Calculated properties

dissociation of adsorbed CHCCHCHCHO into adsorbed CHCCHCHCO and H on Pt(111) / rev-vdW-DF2 / length of the breaking C-H bond in the transition state 1.52 Å / magnitude of the imaginary frequency at the transition state in the rigid-slab approximation 626 1/cm / transition-state net Bader charge of the adsorbate -0.11 e / zero-point energy correction to the forward activation energy -0.15 eV
decomposition of CH3CHCH3* into CH3CHCH2* and H* over Si/Ti-terminated TiSi2(131) in the C54 phase (lattice constants ordered a < b < c) / rev-vdW-DF2 / length of the breaking C-H bond in the transition state 1.69 Å / magnitude of the imaginary frequency at the transition state in the rigid-slab approximation 516 1/cm / transition-state net Bader charge of the adsorbate -0.58 e / zero-point energy correction to the forward activation energy -0.15 eV